First-principles data

r²SCAN predicts that an In atom (bonded to 5 O; 3.71 Å from the defect) at an O vacancy holding one H (charge +1; as H on metal; the missing O was bonded to 1 Ga and 2 Zn; nearest metals Ga at 1.9 Å, Zn at 2.1 Å, Zn at 2.2 Å, Zn at 3.0 Å and Ga at 3.0 Å) in low-density non-crystalline InGaZnO4 (mass density 5.24 g/cm³) (remark: not checked against measurements; a learned potential made the glass; includes a lasting rearrangement of the glass; without the cell's charged background, about 0.2 eV higher per unit of positive charge; with the core hole its sign may differ) has an In 1s binding energy shift in the initial-state approximation, relative to the In mean in the pristine film of 0.27 eV and an initial-state indium 1s core-electron binding energy minus that of the same atom without the defect of 0.38 eV.

r²SCAN predicts that an In atom (bonded to 6 O; 3.79 Å from the defect) at interstitial H (charge -1; as a hydroxyl; nearest metals In at 2.6 Å, In at 2.7 Å, In at 2.7 Å, In at 2.8 Å and In at 2.9 Å) in amorphous indium gallium zinc oxide with an atomic ratio of In:Ga:Zn = 10:1:1 (remark: not checked against measurements; a learned potential made the glass; it may ionize in a larger cell; metals trap two of the electrons, and in HSE06 such forms are almost never as stable as charge +1; without the cell's charged background, about 0.2 eV higher per unit of positive charge; with the core hole its sign may differ) has an In 1s binding energy shift in the initial-state approximation, relative to the In mean in the pristine film of 0.10 eV and an initial-state indium 1s core-electron binding energy minus that of the same atom without the defect of 0.08 eV.

r²SCAN predicts that an In atom (bonded to 5 O; 3.90 Å from the defect) at an O vacancy holding one H (charge +1; as H on metal; the missing O was bonded to 2 In and 1 Zn; nearest metals In at 2.1 Å, In at 2.1 Å, Zn at 2.2 Å, In at 3.2 Å and Zn at 3.2 Å) in amorphous indium gallium zinc oxide with an atomic ratio of In:Ga:Zn = 5:1:3 (remark: not checked against measurements; a learned potential made the glass; without the cell's charged background, about 0.2 eV higher per unit of positive charge; with the core hole its sign may differ) has an In 1s binding energy shift in the initial-state approximation, relative to the In mean in the pristine film of 0.08 eV and an initial-state indium 1s core-electron binding energy minus that of the same atom without the defect of 0.02 eV.

r²SCAN predicts that an In atom (bonded to 5 O; 2.58 Å from the defect) at an O vacancy holding two H (charge +2; as one H on metal and a hydroxyl; the missing O was bonded to 4 In; nearest metals In at 2.1 Å, In at 2.5 Å, In at 2.8 Å, In at 2.9 Å and In at 3.5 Å) in In2O3 (amorphous) (remark: not checked against measurements; a learned potential made the glass; without the cell's charged background, about 0.2 eV higher per unit of positive charge; with the core hole its sign may differ) has an In 1s binding energy shift in the initial-state approximation, relative to the In mean in the pristine film of 0.09 eV and an initial-state indium 1s core-electron binding energy minus that of the same atom without the defect of 0.38 eV.